Calculated properties

V-Al compound V₅Al₄ (I4/mmm, tetragonal), under biaxial strain of +0.5% in the (110) plane by r²SCAN => density of states within about 0.2 eV of the Fermi energy 0.527 states/eV per atom, strain energy E_s 0.502 meV atom⁻¹, avg. in-plane stress (+ = tension) 1.311 GPa
ScV2Al4 (I4/mmm), at 8 GPa by TM => density of states within about 0.2 eV of the Fermi energy 0.495 states/eV per atom
ScNbCo4 (F-43m) by r2SCAN+rVV10 => density of states within about 0.2 eV of the Fermi energy 1.240 states/eV per atom
Hf5C4O (R-3m), -3% uniaxial strain along [11-20] by HSE06 => density of states within about 0.2 eV of the Fermi energy 0.238 states/eV per atom
RbIrAsO6 (P312) by PBEsol => density of states within about 0.2 eV of the Fermi energy 0.523 states/eV per atom, near-E_F spin polarization 43.90 %, max. atomic spin moment m_s 0.551 μB
cobalt distannide (I4/mcm, tetragonal), uniaxial strain ε = -1.5% along [001] by rVV10 => density of states within about 0.2 eV of the Fermi energy 0.483 states/eV per atom
TiSi2-type titanium digermanide by r2SCAN+rVV10 => density of states within about 0.2 eV of the Fermi energy 0.331 states/eV per atom
V-Zn-Ga compound VZnGa (P6₃/mmc, hexagonal), at a pressure of 3 GPa by PBEsol+SOC => density of states within about 0.2 eV of the Fermi energy 0.614 states/eV per atom, max. atomic spin moment m_s 0.917 μB, maximum absolute m_orb over all atomic sites 0.012 μB
Co-Pd-Ni-Fe compound CoPd₄Ni₂Fe (P4mm, tetragonal) by PBEsol => density of states within about 0.2 eV of the Fermi energy 1.230 states/eV per atom, near-E_F spin polarization -71.72 %, max. atomic spin moment m_s 2.960 μB
Ti₃SnC₂Se₂ (P3m1, trigonal) by PBEsol => density of states within about 0.2 eV of the Fermi energy 0.392 states/eV per atom
La₂AsBr₂ (P3̄m1, trigonal) by vdW-DF-C09 => density of states within about 0.2 eV of the Fermi energy 0.351 states/eV per atom
iron platinum selenide FePtSe (P3̄m1, trigonal), lattice fixed to that of FeNiSe by HSE06+D3(BJ) => density of states within about 0.2 eV of the Fermi energy 0.349 states/eV per atom, near-E_F spin polarization 20.75 %, max. atomic spin moment m_s 3.197 μB